{"compound": "α-cristobalite SiO2(101) with 4.9 single silanols per nm²", "system": "etch step (*O)3Si(CH3) + HCl(g) → (*O)3SiCl + CH4(g) (HCl replacing CH3), 1.63 nm² cell", "method": "HSE06-D3(BJ)//r2SCAN+rVV10 with a ωB97M-V cluster correction", "remark": "r2SCAN+rVV10 missed its lab check on barriers", "activation barrier relative to the adsorbed reactants [eV]": 2.13, "ETS (relative to separated reactants) [eV]": 1.73, "ΔE‡_rev (adsorbed products → TS) [eV]": 2.73}